formula; system; theory; remark; absolute IR intensity A per cell (E-field perpendicular to the surface) [km/mol]
α-cristobalite SiO2(101) with 4.9 single silanols per nm²; band of the scissor of OH2 bonded to Y (one mode per cell) at the reacting site after the step Y-O-H* + HfCl4 → Y-O-HfCl3* + HCl (earlier: YCp3 binds at O-H and loses Cp as CpH, then H2O replaces the grafted group's Cp with OH, releasing CpH (twice)), 1.6 nm² cell; r2SCAN+rVV10; "not checked against measurements; one OH had gained or lost an atom beforehand, which the equation doesn't show; the product may have lower forms"; 21